Computed values

r2SCAN+U+V (U and V by linear response) gives Tl2FeIF4 in P4/mmm (element: Fe) a largest atomic magnetic moment from r²SCAN+U+V of 4.04 Bohr magnetons.